Computed values

- hexagonal Sc4GaC2Pb [P-6m2]: HSE06 hybrid DFT volume 18.0 Å³/atom
- orthorhombic strontium zirconium trioxide [Pnma], +1.2% uniaxial strain along [100]: HSE06 hybrid DFT calculated band gap 5.35 eV
- NiIrCu6 [P4/mmm], +2% biaxial strain in the (001) plane: PET-OMat-S (machine-learned potential) energy relative to the unstrained cell 1.899 meV/atom, mean in-plane stress, positive in tension 0.952 GPa
- Sb2Sc2Se3Te3 [R3m]: MN15-L calculated smallest direct gap 0.743 eV